Calculated properties

With r2SCAN, we obtain for Mo3Al in Pm-3n (Cr3Si prototype, fully relaxed shear in the (001)[110] slip system) a Mo-Al bond length (most elongated bond of this type) under a shear strain of 38.5% of 3.234 Å.